Simulation summary

Crystal; Symmetry; Functional; Volume [Å³ per atom]
Mn6CoRu; Cmmm, #65; DFT (r2SCAN); 13
SmNi2Ge2; I4/mmm, #139; DFT (r2SCAN); 16
Ge2Sb2S5; P-3m1, #164; r2SCAN+rVV10; 23
Ti3AsN; Cmcm, #63; DFT (r2SCAN); 13
Fe5B6; Cmmm, #65; DFT (r2SCAN); 8
ScSbTe; Pnma, #62; r2SCAN+rVV10; 25
MgCu4In; F-43m, #216; DFT (r2SCAN); 14
Ta2Fe3Ge; P6_3/mmc, #194; DFT (r2SCAN); 14